{"compound": "a-InGaZnO₄ obtained at a quenching rate of 270 K ps⁻¹", "system": "Ga atom (bonded to 4 O; 3.67 Å from the defect) at an O vacancy holding two H (charge +2; as one H on metal and a hydroxyl; the missing O was bonded to 2 In and 2 Zn; nearest metals Zn at 1.7 Å, Zn at 1.9 Å, In at 2.9 Å, In at 3.4 Å and Ga at 3.5 Å)", "method": "r2SCAN meta-GGA", "remark": "not checked against measurements; a learned potential made the glass; includes a lasting rearrangement of the glass; without the cell's charged background, about 0.2 eV higher per unit of positive charge; with the core hole its sign may differ", "Ga 1s binding energy shift in the initial-state approximation, relative to the Ga mean in the pristine film [eV]": 0.14, "initial-state gallium 1s core-electron binding energy minus that of the same atom without the defect [eV]": -0.13}